First-principles data

surface reaction between N(CH$_{3}$)$_{2}$* and CH$_{3}$OH* giving HN(CH$_{3}$)$_{2}$* and CH$_{3}$O* on molybdenum (110)
functional: r2SCAN+rVV10//rev-vdW-DF2
remark: the same calculation in rev-vdW-DF2 missed its lab check
E$_{act}$ vs. separately adsorbed reactants: 0.47 eV

MoFCl$_{3}$⁻(g) → MoFCl$_{2}$⁻(g) + Cl(g)
functional: ωB97M-V//ωB97X-D3(BJ)
remark: not checked against measurements
ΔE of dissociation at 0 K: 3.92 eV

β-Si$_{3}$N$_{4}$ (0001) slab with 6.0 surface NH$_{2}$ and 6.0 surface NH per square nanometer, etch step (*N)2(*NH)Si(NH2) + HF(g) + NH3(g) → (*N)(*NH)SiF(NH2) + *NH + NH3(g) (HF breaking the Si-N back bond (to *N), with NH3 as the proton's relay), surface area of 1.50 nm² per cell
functional: r2SCAN+rVV10
zero-point energy correction to the activation barrier, relative to the adsorbed state: 0.03 eV
ΔZPE‡ (separated reactants → TS): 0.21 eV
zero-point correction to the co-adsorption energy of both molecules before reaction: 0.18 eV

trigonal ditantalum nitride (P$\bar{3}$1m), vacancy-mediated Al diffusion, substitutional on the Ta site, paired with V_Ta
functional: DFT-r2SCAN
remark: not checked against measurements
binding energy of the solute–vacancy pair (positive values mean binding): 0.10 eV

intermediate in the aqueous cleavage of the Si-O bond of Si(OSiH3)2(SiH3)-OSiH3 (a cluster model of silicon's native oxide) by acid hydrolysis with H3O⁺, 3 further explicit waters, etchant at 1 mol/L, associative path; at this point: adduct
functional: ωB97M-V/SMD//B3LYP-D4
Wiberg bond index (WBI) for the Si-O bond to the departing group: 0.40
IAO partial charge of the central Si: 1.46 e
charge of the departing O atom in the intrinsic atomic orbital basis: -0.85 e

gas-phase dissociation GaMe2(OEt) → GaMe(OEt) + CH3
functional: B2GP-PLYP-D3(BJ)//ωB97X-D3(BJ)
remark: not checked against measurements
BDE(0 K): 3.14 eV

(0001) slab in vacuum with 3 cation layers cleaved from bulk wurtzite ZnO (space group P6_3mc), (2×2) surface cell, OH⁻ on the positive face and H⁺ on the negative face, 2 of each added per 36 Å²
functional: LDA on r2SCAN+rVV10 geometries
remark: not checked against measurements
γ$_{surf}$ (mean of both faces, relative to the crystal and free H2O at 0 K): 0.48 J/m²
E$_{rel}$ (refs. bulk P63mc WZ and free H$_{2}$O, 0 K): 181.3 meV per cation

amorphous Ga-Zn oxide (Ga:Zn = 5:1), O atom (bonded to 3 Ga at 1.82 to 1.92 Å), defect-free, quenched sample 2
functional: HSE06 on r2SCAN geometries
remark: such values missed their lab check; a learned potential made the glass
nuclear quadrupole coupling constant C_Q of ¹⁷O: 4.63 MHz

gas-phase oxidative addition Rh(MeCp) + NH3 → RhH(MeCp)(NH2)
functional: r2SCAN-D4//ωB97X-D3(BJ)
remark: the same calculation in ωB97M-V missed its lab check on transition metals' reaction enthalpies
ΔH$_{rxn}$ at 298 K: -173.4 kJ/mol

O vacancy near the interface of amorphous Al$_{2}$O$_{3}$ on bixbyite In$_{2}$O$_{3}$(001), 5.2 Å into the amorphous Al2O3 from interface 1, at a site bonded to 3 Al, Fermi level at the VBM of bixbyite In2O3, against O2 molecules
functional: DFT-r2SCAN
remark: one site in one model; a nearby site is lower; a lower state of another sort isn't counted; not converged with the cell's size; a lower structure may be missing; not checked against measurements
formation energy of the defect with charge q = +2: 2.41 eV

monoclinic P21/c ZrO$_{2}$ with 6.25% cation-site Sc doping and 1.56% of O sites vacant for charge compensation, epitaxial constraint: polar phase (001), biaxial strain +3%, orientation of lowest energy for this phase, 1 SQS, Zr$_{30}$Sc$_{2}$O$_{63}$
functional: r2SCAN+rVV10
Bader charge of Sc (average): 2.12 e
Bader charge of Zr (average): 2.68 e
Bader charge of O (average): -1.34 e

single Sr adatom on free-standing monolayer h-BN with an H-terminated six-atom ring vacancy (6 rim atoms, one H each)
functional: RPBE on r2SCAN+rVV10 geometries
remark: not checked against measurements
through-plane migration barrier across the sheet from the landing site: 1.75 eV

a-InGaZnO$_{4}$, O atom (bonded to 1 In and 3 Zn; 3.66 Å from the defect) at an O vacancy holding two H (charge +2; as one H on metal and a hydroxyl; the missing O was bonded to 3 In and 1 Ga; nearest metals In at 2.1 Å, In at 2.2 Å, Ga at 2.3 Å, In at 2.4 Å and Ga at 3.4 Å)
functional: LAK on r2SCAN geometries
remark: such values missed their lab check; a learned potential made the glass
nuclear quadrupole coupling constant C_Q of ¹⁷O: 3.02 MHz

Si(100)-(2×1) bearing one H and one OH per dimer, with the OH groups lined up along one side of the row, etch step (*Si)2(*SiH)Si(OH) + HCl(g) → (*Si)2(*SiH)SiCl + H2O(g) (HCl replacing OH), surface area of 1.18 nm² per cell
functional: ωB97M-V//r2SCAN+rVV10 with a CCSD(T) cluster correction
remark: not checked against measurements
E$_{ads}$ of the reactant prior to reaction (more negative = stronger binding): -0.42 eV
ΔE$_{rxn}$ (separated reactants → separated products): -0.19 eV
ΔE from separated reactants to adsorbed products, prior to desorption: -0.66 eV
desorption energy of the product molecule: 0.47 eV

amorphous Ta$_{2}$O$_{5}$ film surface with an areal OH density of 4.7/nm², reaction O-H* + MoO2(acac)2 → O-MoO2(acac)* + Hacac (MoO2(acac)2 = bis(acetylacetonato)dioxomolybdenum), A = 1.27 nm² per cell
functional: r2SCAN+rVV10
remark: one patch of a glass that a learned potential made; the slab has a lower form
ZPE contribution to the energy of the transition state measured from the separated reactants: -0.01 eV

amorphous In-Zn oxide (In:Zn = 1:1), O atom (neighbours Zn at 1.96 Å (which has 4 O), Zn at 2.02 Å (4 O), In at 2.26 Å (5 O), In at 2.27 Å (6 O); 2.52 Å from the defect) at an O vacancy (charge +2; the missing O was bonded to 2 In and 1 Zn; nearest metals In at 2.1 Å, Zn at 2.2 Å, In at 2.3 Å, Zn at 2.9 Å and In at 2.9 Å)
functional: r2SCAN with half a core hole
remark: such values missed their lab check; a learned potential made the glass
O K-edge XAS onset shift vs. the same atom in the defect-free structure: -0.29 eV
O K-edge XAS spectral centroid relative to that of the same atom in the absence of the defect: -0.20 eV